Simulation summary

* MgPd7Te2 (space group I4/mmm, No. 139), Pd_{i}^0 center, 30-atom supercell: r2SCAN maximum host-atom displacement 0.202 Å